Computed values

Mg2Zn3Ga3 (Pmmm) | r2SCAN meta-GGA | unscreened free-electron (Drude) plasma energy: 9.67 eV | smallest principal value of unscreened ħω_p: 9.52 eV | energy of the lowest plasmon mode: 13.15 eV | Q_LSP (−ε′/ε″) at 633 nm: 1.4 | solar-weighted absorptance of an optically thick sample: 14 % | visible light transmission (VLT) through a 10 nm film: 11 %
InSn2Bi (R3m) | r2SCAN+rVV10 | unscreened free-electron (Drude) plasma energy: 7.10 eV | smallest principal value of unscreened ħω_p: 5.73 eV | energy of the lowest plasmon mode: 12.43 eV | Q_LSP (−ε′/ε″) at 633 nm: 1.0 | solar-weighted absorptance of an optically thick sample: 21 % | visible light transmission (VLT) through a 10 nm film: 19 %
V3Mn2 (P4/mmm) | r2SCAN meta-GGA | unscreened free-electron (Drude) plasma energy: 4.02 eV | smallest principal value of unscreened ħω_p: 2.88 eV | energy of the lowest plasmon mode: 10.31 eV | solar-weighted absorptance of an optically thick sample: 42 % | visible light transmission (VLT) through a 10 nm film: 21 % | energy width ΔE of the hyperbolic window: 0.00 eV
YHf2N3 (P-3m1) | r2SCAN meta-GGA | unscreened free-electron (Drude) plasma energy: 6.83 eV | energy of the lowest plasmon mode: 2.85 eV | transparency window width above the plasmon energy: 0.24 eV | Q_LSP (−ε′/ε″) at 633 nm: 6.9 | solar-weighted absorptance of an optically thick sample: 17 % | visible light transmission (VLT) through a 10 nm film: 79 %
Mg2RhSi3 (P6_3/mmc) | r2SCAN meta-GGA | unscreened free-electron (Drude) plasma energy: 2.49 eV | smallest principal value of unscreened ħω_p: 1.86 eV | energy of the lowest plasmon mode: 16.90 eV | solar-weighted absorptance of an optically thick sample: 43 % | visible light transmission (VLT) through a 10 nm film: 12 % | energy width ΔE of the hyperbolic window: 0.00 eV
Nb6GaC4 (Cmcm) | r2SCAN meta-GGA | unscreened free-electron (Drude) plasma energy: 3.03 eV | smallest principal value of unscreened ħω_p: 2.63 eV | energy of the lowest plasmon mode: 21.94 eV | solar-weighted absorptance of an optically thick sample: 43 % | visible light transmission (VLT) through a 10 nm film: 22 % | energy width ΔE of the hyperbolic window: 0.00 eV
RuPdAl2 (Fm-3m) | r2SCAN meta-GGA | unscreened free-electron (Drude) plasma energy: 4.91 eV | energy of the lowest plasmon mode: 19.91 eV | Q_LSP (−ε′/ε″) at 633 nm: 0.15 | solar-weighted absorptance of an optically thick sample: 45 % | visible light transmission (VLT) through a 10 nm film: 35 % | average interband ε₂ between 800 and 2500 nm: 26
SmCuGa3 (I4mm) | r2SCAN meta-GGA | unscreened free-electron (Drude) plasma energy: 4.91 eV | smallest principal value of unscreened ħω_p: 4.07 eV | energy of the lowest plasmon mode: 14.16 eV | solar-weighted absorptance of an optically thick sample: 39 % | visible light transmission (VLT) through a 10 nm film: 16 % | energy width ΔE of the hyperbolic window: 0.00 eV
Rh4IrZn5 (P4/mmm) | r2SCAN meta-GGA | unscreened free-electron (Drude) plasma energy: 7.12 eV | smallest principal value of unscreened ħω_p: 6.67 eV | energy of the lowest plasmon mode: 19.39 eV | Q_LSP (−ε′/ε″) at 633 nm: 0.15 | solar-weighted absorptance of an optically thick sample: 34 % | visible light transmission (VLT) through a 10 nm film: 35 %
PtZnIn4 (P4/mmm) | r2SCAN meta-GGA | unscreened free-electron (Drude) plasma energy: 6.92 eV | energy of the lowest plasmon mode: 11.74 eV | Q_LSP (−ε′/ε″) at 633 nm: 0.51 | solar-weighted absorptance of an optically thick sample: 26 % | visible light transmission (VLT) through a 10 nm film: 15 % | energy width ΔE of the hyperbolic window: 0.00 eV
W2MoCoB3 (Cmcm) | r2SCAN meta-GGA | unscreened free-electron (Drude) plasma energy: 3.25 eV | smallest principal value of unscreened ħω_p: 2.79 eV | solar-weighted absorptance of an optically thick sample: 39 % | visible light transmission (VLT) through a 10 nm film: 18 % | energy width ΔE of the hyperbolic window: 0.00 eV | average interband ε₂ between 800 and 2500 nm: 50
Y2Ni3PtGa4 (P-4m2) | r2SCAN meta-GGA | unscreened free-electron (Drude) plasma energy: 4.34 eV | smallest principal value of unscreened ħω_p: 3.13 eV | energy of the lowest plasmon mode: 14.50 eV | Q_LSP (−ε′/ε″) at 633 nm: 0.37 | solar-weighted absorptance of an optically thick sample: 37 % | visible light transmission (VLT) through a 10 nm film: 31 %
HoNi2P2 (I4/mmm) | r2SCAN meta-GGA | unscreened free-electron (Drude) plasma energy: 4.31 eV | smallest principal value of unscreened ħω_p: 4.09 eV | energy of the lowest plasmon mode: 18.84 eV | solar-weighted absorptance of an optically thick sample: 48 % | visible light transmission (VLT) through a 10 nm film: 33 % | energy width ΔE of the hyperbolic window: 0.00 eV
CaScAu4Al2 (R-3m) | r2SCAN meta-GGA | unscreened free-electron (Drude) plasma energy: 5.72 eV | smallest principal value of unscreened ħω_p: 4.79 eV | energy of the lowest plasmon mode: 12.32 eV | Q_LSP (−ε′/ε″) at 633 nm: 0.83 | solar-weighted absorptance of an optically thick sample: 31 % | visible light transmission (VLT) through a 10 nm film: 37 %
La6Bi2ON (Fm-3m) | r2SCAN+rVV10 | unscreened free-electron (Drude) plasma energy: 4.87 eV | energy of the lowest plasmon mode: 7.21 eV | Q_LSP (−ε′/ε″) at 633 nm: 0.06 | solar-weighted absorptance of an optically thick sample: 45 % | visible light transmission (VLT) through a 10 nm film: 56 % | average interband ε₂ between 800 and 2500 nm: 21
Y3Pt2Sn4 (C2/m) | r2SCAN meta-GGA | unscreened free-electron (Drude) plasma energy: 2.77 eV | smallest principal value of unscreened ħω_p: 2.42 eV | energy of the lowest plasmon mode: 13.58 eV | solar-weighted absorptance of an optically thick sample: 46 % | visible light transmission (VLT) through a 10 nm film: 30 % | energy width ΔE of the hyperbolic window: 0.00 eV
Zn2InGa9 (I41/amd) | r2SCAN meta-GGA | unscreened free-electron (Drude) plasma energy: 5.71 eV | smallest principal value of unscreened ħω_p: 5.50 eV | energy of the lowest plasmon mode: 13.19 eV | Q_LSP (−ε′/ε″) at 633 nm: 1.5 | solar-weighted absorptance of an optically thick sample: 14 % | visible light transmission (VLT) through a 10 nm film: 9 %
Sr2GaSn (P2_1/m) | r2SCAN meta-GGA | unscreened free-electron (Drude) plasma energy: 2.17 eV | smallest principal value of unscreened ħω_p: 1.18 eV | energy of the lowest plasmon mode: 11.14 eV | solar-weighted absorptance of an optically thick sample: 57 % | visible light transmission (VLT) through a 10 nm film: 28 % | energy width ΔE of the hyperbolic window: 0.23 eV
CaMg3 (Cmcm) | r2SCAN meta-GGA | unscreened free-electron (Drude) plasma energy: 5.04 eV | smallest principal value of unscreened ħω_p: 4.55 eV | energy of the lowest plasmon mode: 10.27 eV | Q_LSP (−ε′/ε″) at 633 nm: 2.1 | solar-weighted absorptance of an optically thick sample: 17 % | visible light transmission (VLT) through a 10 nm film: 40 %
Ta3W (P4/mmm) | r2SCAN meta-GGA | unscreened free-electron (Drude) plasma energy: 8.17 eV | smallest principal value of unscreened ħω_p: 8.05 eV | energy of the lowest plasmon mode: 23.42 eV | Q_LSP (−ε′/ε″) at 633 nm: 0.04 | solar-weighted absorptance of an optically thick sample: 34 % | visible light transmission (VLT) through a 10 nm film: 31 %
ScMgIn6 (P4/mmm) | r2SCAN meta-GGA | unscreened free-electron (Drude) plasma energy: 6.53 eV | smallest principal value of unscreened ħω_p: 6.45 eV | energy of the lowest plasmon mode: 11.79 eV | Q_LSP (−ε′/ε″) at 633 nm: 1.0 | solar-weighted absorptance of an optically thick sample: 21 % | visible light transmission (VLT) through a 10 nm film: 16 %
Ti3GaC2 MAX phase | r2SCAN meta-GGA | unscreened free-electron (Drude) plasma energy: 3.58 eV | smallest principal value of unscreened ħω_p: 1.79 eV | energy of the lowest plasmon mode: 16.61 eV | solar-weighted absorptance of an optically thick sample: 48 % | visible light transmission (VLT) through a 10 nm film: 23 % | energy width ΔE of the hyperbolic window: 0.00 eV
SrNiAl4 (Pmma) | r2SCAN meta-GGA | unscreened free-electron (Drude) plasma energy: 3.29 eV | smallest principal value of unscreened ħω_p: 2.91 eV | energy of the lowest plasmon mode: 13.73 eV | solar-weighted absorptance of an optically thick sample: 42 % | visible light transmission (VLT) through a 10 nm film: 16 % | energy width ΔE of the hyperbolic window: 0.00 eV
LaZn5Al7 (Imm2) | r2SCAN meta-GGA | unscreened free-electron (Drude) plasma energy: 6.04 eV | smallest principal value of unscreened ħω_p: 5.95 eV | energy of the lowest plasmon mode: 14.03 eV | Q_LSP (−ε′/ε″) at 633 nm: 1.3 | solar-weighted absorptance of an optically thick sample: 18 % | visible light transmission (VLT) through a 10 nm film: 13 %